Computed values

formula; symmetry; system; functional; remark; result
Ta2NbMo8; C2/m; (001) surface, 13.7 Å film; HSE12s; -; work function 3.67 eV
In3Ga5Sb8; Pmm2; neutral Sb vacancy (site 1 of 6), 32-atom cell; AM05; -; calculated electronic gap between occupied and empty levels 0.000 eV
BiSb₃S₂Te₄; Pm, monoclinic; two-dimensional (2D) nanosheet, layer count 2; r2SCAN+D3(BJ); doubtful; electron affinity χ 4.26 eV
BaCaCuBiO5; P4mm; Cl substituting for O (4-fold site), 1 in 20; DFT (PBEsol); -; "density of states N(E) averaged over approximately E_F ± 0.4 eV 0.220 states/eV per atom; largest atomic spin magnetic moment 0.000 Bohr magnetons"